Computed values

[B3LYP] orthorhombic SnZrS3 (Pnma) (remark: it relaxed far from the starting structure; the highest polar mode's): zone-center TO phonon frequency = 324 1/cm
[r2SCANh] rock-salt NaCl (Fm-3m): zone-center TO phonon frequency = 173 1/cm [lab value: zone-centre TO phonon 165 cm⁻¹ (table mostly at 300 K)]